Computed values

transition-state theory on optB88-vdW//r²SCAN+rVV10 predicts that the reaction O-H* + AlMe2(OiPr) → O-AlMe2* + iPrOH (AlMe2(OiPr) = isopropoxodimethylaluminium) at a full inhibitor layer of acetic acid (bound by AcOH + OH* → C2H3O2* + H2O; 5.4 per nm²), less one molecule per cell, on a-Al2O3 with an OH site density of 7.2 sites/nm² (cell footprint 1.11 nm², gas pressure set to 10 Pa) (remark: not checked against measurements; one patch of a glass that a learned potential made; the reference layer relaxed to a lower form; the slab has a lower form; with estimated vibrations) has a log10(net TOF / s⁻¹) at 150 °C, without competing reactions of -6.5, a log10(net TOF / s⁻¹) at 250 °C, without competing reactions of -4.1 and a log10(net TOF / s⁻¹) at 350 °C, without competing reactions of -4.1.

transition-state theory on rev-vdW-DF2//r²SCAN+rVV10 predicts that the reaction O-H* + Ru(PhEt)(Et-chd) → O-Ru(PhEt)(Et-chd·H)* (Ru(PhEt)(Et-chd) = (1-ethyl-1,4-cyclohexadiene)(ethylbenzene)ruthenium) at a full inhibitor layer of acetic acid (bound by AcOH + OH* → C2H3O2* + H2O; 3.4 per nm²), less one molecule per cell, on amorphous SiO2 with 4.1 OH per nm² (1.45 nm² cell, gas at 10 Pa) (remark: not checked against measurements; a spectator ligand has slipped on or left its metal; an unconfirmed saddle; crowded by its periodic images; one patch of a glass that a learned potential made; the product can fall back, so it assumes a further step that takes 1 s; the slab has a lower form; with estimated vibrations) has a log10(net TOF / s⁻¹) at 150 °C, without competing reactions of -21.2, a log10(net TOF / s⁻¹) at 250 °C, without competing reactions of -20.3 and a log10(net TOF / s⁻¹) at 350 °C, without competing reactions of -19.7.